Calculated properties

Compound	System	Functional	Remark	¹⁷O quadrupolar coupling constant C_Q [MHz]	Electric-field-gradient (EFG) asymmetry η
amorphous InGaZnO4 of low density (4.75 g/cm³)	O atom (bonded to 1 In, 1 Ga and 1 Zn; to 1 In, 2 Ga and 1 Zn without the defect; 3.31 Å from the defect) at interstitial H (charge +1; as a hydroxyl; nearest metals In at 2.6 Å, In at 2.6 Å, Zn at 3.7 Å, Zn at 3.7 Å and Zn at 3.8 Å)	r2SCAN meta-GGA	such values missed their lab check; a learned potential made the glass; the sign means little, as η is near 1	-5.58	0.98